Simulation summary

CuNbOCl4 (space group P1) by r²SCAN+rVV10 => calculated density 3.51 g/cm³, cohesive energy (E_coh) 4.32 eV/atom
LiHgAs2O6 (space group R-3) by hybrid DFT (HSE06) => theoretical VBM–CBM gap 3.54 eV
IrAsTe (space group P2_13) by DFT (r2SCAN) (remark: without LO-TO splitting) => highest-frequency Γ mode without LO–TO splitting 250 cm^-1
Si5B2O13 (space group P1) by r²SCAN+rVV10 => formation enthalpy -2.90 eV/atom
HfH2Br2 (space group P-3m1) by optB86b-vdW => mean atomic volume 15.6 Å³/atom
GaTeCl (space group Pnnm) by HSE06 with spin-orbit coupling => theoretical VBM–CBM gap 2.85 eV
VMnFeNi (space group F-43m) by DFT (r2SCAN) => calculated density 7.42 g/cm³, cohesive energy (E_coh) 4.36 eV/atom, electronic density of states at the Fermi level N(E_F) 1.107 per eV per atom
Ac4PbBi3 (space group R-3m) by r²SCAN+rVV10 => mean atomic volume 40.4 Å³/atom
2H-CuFeO2 by r²SCAN+U => calculated density 5.50 g/cm³, E_compound − E_competing phases 10 meV atom⁻¹; vs experimental value: CuFeO2 (delafossite, R-3m): density 5.41 g/cm³ (natural mineral)
Na3O(CN) (space group P4mm) by HSE06+D3 => net spin moment 0.00 μ_B/atom
tetragonal BiOBr (space group P4/nmm) by hybrid DFT (HSE06) => theoretical smallest direct gap 3.34 eV; vs experimental value: smallest direct gap 3.0 eV (293 K, optical absorption)
Th3TlC (space group Pm-3m) by DFT (r2SCAN) => solar absorptance of a flat surface 40 %, plasmonic quality factor −ε_1/ε_2 at 450 nm 0.30, reflectance R at λ = 450 nm 55 %, reflectance contrast between polarisations at 450 nm 0 points
Cs2TlScI6 (space group Fm-3m) by DFT (r2SCAN) => net spin moment 0.00 μ_B/atom
RaBaN2H2 (space group P4mm) by DFT (r2SCAN) => net spin moment 0.00 μ_B/atom
M'-YTaO4 by DFT (r2SCAN) => calculated density 7.53 g/cm³, E_compound − E_competing phases -67 meV atom⁻¹, cohesive energy (E_coh) 7.47 eV/atom; vs experimental value: YTaO4 (M' monoclinic, P2/c): density 7.55 g/cm³ (lightly doped phosphor)
HfOS (space group P2_13) by r²SCAN+rVV10 => frequency of the highest optical mode at q = 0 neglecting LO–TO splitting 605 cm^-1, frequency of the most intense Raman mode in the 120–400 cm⁻¹ range 318 cm^-1, dS/dΩ of the strongest Raman line within 120–400 cm⁻¹ 314.9 10⁻⁹ per cm and steradian, total Raman efficiency S_tot in the 120–400 cm⁻¹ window without LO lines 759.5 10⁻⁹ per cm and steradian, fraction of the full spectrum's integrated Raman intensity due to the strongest line from 120 to 400 cm⁻¹ 26 %
CaMnAsH (space group R-3m) by hybrid DFT (HSE06) => theoretical VBM–CBM gap 1.06 eV
NaTl2VO4 (space group Imm2) by DFT (r2SCAN) => m*_DOS,e 1.90 m₀, electron effective mass in the lightest direction 0.74 m₀, heaviest principal electron mass 3.03 m₀, energy separation to the next conduction band at the CBM 0.67 eV, valence-band DOS effective mass 1.61 m₀, effective hole mass m_h* along the direction of smallest mass 0.55 m₀
Ca2Sn3Te5 (space group R-3m) by hybrid DFT (HSE06) => theoretical smallest direct gap 0.79 eV
PdAgH2 (space group R-3m) by DFT (r2SCAN) => mean atomic volume 10.1 Å³/atom
PbBiO2Br (space group Cmcm) by hybrid DFT (HSE06) (remark: without LO-TO splitting) => highest-frequency Γ mode without LO–TO splitting 538 cm^-1
La2FePdO6 (space group C2/m) by hybrid DFT (HSE06) => theoretical VBM–CBM gap 1.58 eV
Mo2Sb3BO12 (space group C2/c) by r²SCAN with independent particles and HSE06's gap => high-frequency dielectric constant ε_∞ in the independent-particle approximation 5.22, V-number 17.1, spread in the absorption edge across light polarizations 0.08 eV, α at λ = 589 nm 0.00 per μm
Zr3SnO8 (space group I-42m) by DFT (r2SCAN) => mean atomic volume 11.4 Å³/atom